DFT results

Calculations on a 2D sheet of MgP$_{2}$SnS$_{6}$ with r²SCAN yield a valence band maximum below the vacuum level of 5.9 eV.
With PET-OMAD-S (machine-learned potential), we obtain for WHfO$_{5}$ [I4mm] (5 GPa) a cell volume per atom of 18 A^3/atom.